DFT results

| compound | space group | functional | remark | result |
|---|---|---|---|---|
| Y6In2O | Fm-3m | r2SCAN+rVV10 | the magnetic order is undecided | largest site-resolved magnetic moment 0.20 Bohr magnetons; saturation magnetization 0.00 T; absolute spin polarisation at the Fermi level 0.00 %; min(E_non-FM) − E_FM -1 meV per magnetic atom |
| β-CsBiS2 | - | r2SCAN+rVV10 | - | E_form of the lowest-energy stoichiometric antisite pair 1.81 eV |
| NaLi23Mn4Cl32 | C2/m, no. 12 | r2SCAN+U | - | formation energy from the elements -1.97 eV atom⁻¹ |
| Mg3NpN4 | P2/c | r²SCAN | - | G-modulus 82 GPa; Young's modulus E 208 GPa |
| SrTiO3 | R3c | HSE06 | - | magnetization M 0.00 μ_B/atom |
| C14 ScRu2(11-22) surface | - | r2SCAN+rVV10 | - | surface energy γ 2.65 J m⁻² |
| PtS(101) surface | P4_2/m, no. 84 | r2SCAN+rVV10 | - | surface energy γ 1.42 J m⁻² |
| InSbTe2 | R3m | r2SCAN+rVV10 | - | computed band gap E_g 0.00 eV |
| Hf3SnN2(20-21) surface | P6_3/mmc, no. 194 | r²SCAN | - | surface energy γ 1.63 J m⁻² |
| Cd3MnTe4 | Pmm2, no. 25 | r2SCAN+rVV10 | - | mean atomic volume 33.6 Å3/atom |
| CaO2 | C2/c, no. 15 | r²SCAN | - | G-modulus 56 GPa; Young's modulus E 141 GPa |
| SrCa3O4 | Pm-3m | an estimate of Ce³⁺'s light (r2SCAN+U ΔSCF and a learned potential's force constants, scaled to measurement) | - | predicted energy of the 5d–4f luminescence of Ce³⁺ 2.29 eV |